Simulation summary

At the AM05 level, the (10-10) surface of WNi2 (P6/mmm) (14.0 Å film) shows a surface energy of 3.28 J/m^2. At the r2SCAN level, the Ta₂NbIn₂Se₆ (101̄1) surface (R32) (15.2 Å film) shows a surface energy of 0.83 J/m^2. According to r²SCAN+rVV10, the BaSrCuGe (112̄0) surface (R3m) (8.6 Å film) has a surface energy of 0.69 J/m^2. At the r2SCAN level, the Ta₂SnO₆ (1 1 0) surface (C2/m) (10.6 Å film) shows a surface energy of 0.59 J/m^2. At the LDA level, the Ti₂Al (0 0 1) surface (Pnma) (12.6 Å film) (remark: doubtful: it includes the strain energy of another functional's geometry) shows a surface energy of 2.23 J/m^2. At the r2SCAN level, the (101) surface of La2Pd2Ge (P4/mbm) (10.6 Å film) shows a surface energy of 0.97 J/m^2. According to PBEsol, the (101) surface of BaCo2Si2 (I4/mmm) (11.1 Å film) has a surface energy of 1.55 J/m^2. At the r2SCAN level, the Y₆GaSb₂ (101̄0) surface (P6̄2m) (7.1 Å film) shows a surface energy of 0.93 J/m^2.